Q: What does PBEsol give for a (001)-oriented film of NiGe (~9 Å thick, outermost Ge replaced by Si)?
A: The average nearest-neighbor distance is 2.287 Å, the thickness between the outermost atoms is 6.725 Å and the minimum distance d_min from a substitution site to any atom in the rest of the slab is 2.211 Å.

Task: estimate the r2SCAN result for a (0 1 0) slab of In₃P₂Sb [Imm2] (12.9-Å-thick slab).
Answer: average nearest-neighbor distance 2.592 Å, vertical distance between the film's topmost and bottommost nuclei 11.30 Å and shortest nearest-neighbor distance 2.542 Å

Task: estimate the PBE result for the (11-20) surface of PbSnSe2 [R-3m] (4.3 Å film).
Answer: average nearest-neighbor distance 2.791 Å, vertical distance between the film's topmost and bottommost nuclei 2.014 Å and shortest nearest-neighbor distance 2.765 Å

Task: estimate the PBE+D3(BJ) result for an ultrathin sheet of MoPI [P6₃mc] (2-layer slab).
Answer: average nearest-neighbor distance 2.553 Å, thickness between the outermost atoms 9.706 Å and mean interlayer distance 6.219 Å

Task: estimate the PBEsol result for a (112̄0) slab of PtSeTe [P3m1] (7.8-Å-thick slab).
Answer: average nearest-neighbor distance 2.512 Å, vertical distance between the film's topmost and bottommost nuclei 5.989 Å and shortest nearest-neighbor distance 2.411 Å

Q: What does r2SCAN give for the (101) surface of W4Mo3 [I4/mmm] (9.3 Å film)?
A: The average nearest-neighbor distance is 2.622 Å, the vertical distance between the film's topmost and bottommost nuclei is 8.476 Å and the shortest nearest-neighbor distance is 2.553 Å.

Q: What does PBEsol give for a (1 0 0) slab of orthorhombic CaTiO₃ (5.4-Å-thick slab)?
A: The average nearest-neighbor distance is 1.927 Å, the vertical distance between the film's topmost and bottommost nuclei is 4.554 Å and the shortest nearest-neighbor distance is 1.771 Å.

Task: estimate the PBEsol result for the (110) surface of BNbO4 [I41/amd] (6.6 Å film).
Answer: average nearest-neighbor distance 1.573 Å, vertical distance between the film's topmost and bottommost nuclei 6.169 Å and shortest nearest-neighbor distance 1.467 Å